Calculated properties

Task: estimate the DFT-r2SCAN result for Na9Li6Mg (space group R3m, no. 160) (short dopant–dopant distance).
Answer: DOS near E_F (about ±0.4 eV) 0.479 states/eV per atom

Q: What does SevenNet-0 (machine-learned potential) give for the (110) surface of FeCoAl2 (space group Fm-3m, no. 225) (10.0 Å thick film)?
A: The surface energy γ is 1.91 J m⁻².

Q: What does DFT-PBEsol give for Ti3GeC (space group Cmcm, no. 63) (remark: without LO-TO splitting)?
A: The top zone-centre optical mode is 640 cm⁻¹.

Task: estimate the DFT-PBEsol result for F substituting for O (2-fold site) in α-NaVO3 (space group C2/c) (1 in 24).
Answer: substitutional energy 0.87 eV

Task: estimate the DD-r2SCANH result for W2Se3Te (space group P1).
Answer: calculated widest DOS gap near the Fermi level E_F 1.387 eV and calculated gap between the highest occupied and lowest unoccupied levels 1.387 eV

Q: What does DFT-r2SCAN give for the (111) surface of Hf3Si (space group Pm-3m) (4.9 Å film)?
A: The mean nearest-neighbour (NN) spacing is 2.884 Å, the vertical distance between the film's topmost and bottommost nuclei is 2.368 Å and the closest atom–atom distance is 2.884 Å.

Task: estimate the DFT-HSE06 result for the (010) surface of strontium metasilicate (space group Pna2_1, no. 33) (5.6 Å thick film).
Answer: mean nearest-neighbour (NN) spacing 1.759 Å, vertical distance between the film's topmost and bottommost nuclei 3.680 Å and closest atom–atom distance 1.579 Å

Q: What does PET-MAD-S 1.6 (machine-learned potential) give for the (100) surface of Pd8Al2Sb (space group C2/m) (13.2 Å film)?
A: The surface energy γ is 1.71 J m⁻².

Task: estimate the DFT-PBEsol result for Y2S2Te (space group Immm).
Answer: modulus of rigidity (Hill average) 23.25 GPa, aggregate Young's modulus Y (VRH) 60.36 GPa, polycrystalline Poisson's ratio ν (Hill average) 0.298, polycrystalline longitudinal elastic wave velocity v_l 4.381 km s⁻¹, aggregate shear-wave velocity V_S 2.350 km s⁻¹ and Debye temperature from elastic wave velocities 253.9 K

Task: estimate the DFT (LDA) result for a neutral Ti-on-Hf antisite in Hf2Ti3Rh (space group R-3m) (24-atom cell).
Answer: DOS near E_F (about ±0.4 eV) 1.252 states/eV per atom

Q: What does DFT-PBEsol give for the (010) surface of HfTiMo2N4 (space group C2/m, no. 12) (4.3 Å thick film)?
A: The surface energy γ is 2.70 J m⁻².

Task: estimate the DFT-PBEsol result for Co(Pt) (site 1 of 2) in Ti6Pt7Al16 (space group Fm-3m, no. 225) (1/7 substitution).
Answer: substitutional energy 1.03 eV

Task: estimate the DFT-r2SCAN result for the (10-10) surface of Sc3Ru3Ge2Si (space group P-62m, no. 189) (6.0 Å thick film).
Answer: mean nearest-neighbour (NN) spacing 2.536 Å, vertical distance between the film's topmost and bottommost nuclei 4.542 Å and closest atom–atom distance 2.374 Å

Task: estimate the EAM (force field) result for Ti4CoAg (space group P4/mmm, no. 123) (remark: without LO-TO splitting).
Answer: top zone-centre optical mode 285 cm⁻¹

Q: What does BEEF-vdW give for IrRhCo2Al4 (space group P4/mmm, no. 123)?
A: The enthalpy of formation is -0.80 eV per atom.

Task: estimate the r2SCAN+D3(BJ)-ATM result for ScHfTaO6 (space group P4_2nm, no. 102) (remark: doubtful).
Answer: CBM effective mass 1.56 m0